Simulation summary

gaseous OEt, name: ethoxyl radical; ωB97X-D3(BJ) (remark: a structure keeps a stray imaginary mode); E_ZPE: 1.759 eV; largest harmonic wavenumber: 3149 1/cm
gaseous PS2⁻, singlet, anion of: phosphorus disulfide; ωB97X-D3(BJ); E_ZPE: 0.097 eV
gaseous SiH3(CH2SiMe3), name: (trimethylsilylmethyl)silane; ωB97X-D3(BJ); E_ZPE: 4.468 eV
gaseous Ge(SiH3)3⁻, singlet, anion of: tris(silyl)germanium; ωB97X-D3(BJ); E_ZPE: 2.021 eV
gaseous HfCl(NMe2), name: chloro(dimethylamido)hafnium; ωB97X-D3(BJ); E_ZPE: 2.261 eV
gaseous O2⁺, doublet, cation of: oxygen; ωB97X-D3(BJ); E_ZPE: 0.132 eV; vibrational constant ωe: 2130 1/cm
gaseous Al(OEt)2, name: diethoxoaluminium; ωB97X-D3(BJ); E_ZPE: 3.858 eV
gaseous GeH3(NEt2), name: (diethylamino)germane; ωB97X-D3(BJ); E_ZPE: 4.457 eV
gaseous Rh(C4H6)⁺, singlet, cation of: (butadiene)rhodium; ωB97X-D3(BJ); E_ZPE: 2.435 eV
gaseous HfO, name: hafnium monoxide; ωB97X-D3(BJ); E_ZPE: 0.062 eV; vibrational constant ωe: 1007 1/cm
gaseous GeEt2⁻, doublet, anion of: diethylgermanium; ωB97X-D3(BJ); E_ZPE: 3.484 eV
gaseous Ni(CO)2(NMe3)⁻, doublet, anion of: dicarbonyl(trimethylamine)nickel; ωB97X-D3(BJ) (remark: more diffuse functions might bind the anion more; the ion is at best metastable); E_ZPE: 3.743 eV
gaseous SnBrI3, name: bromotriiodotin; ωB97X-D3(BJ); E_ZPE: 0.079 eV; lowest vibrational frequency in the harmonic approximation: 46 1/cm; largest harmonic wavenumber: 286 1/cm
gaseous Ge(SH)4⁺, doublet, cation of: tetrakis(sulfanyl)germane; ωB97X-D3(BJ); E_ZPE: 1.084 eV
gaseous GaCl2(OtBu)⁻, doublet, anion of: (tert-butoxo)dichlorogallium; ωB97X-D3(BJ); E_ZPE: 3.480 eV
gaseous In(PH3)⁻, triplet, anion of: (phosphine)indium; ωB97X-D3(BJ); E_ZPE: 0.670 eV; lowest vibrational frequency in the harmonic approximation: 137 1/cm; largest harmonic wavenumber: 2367 1/cm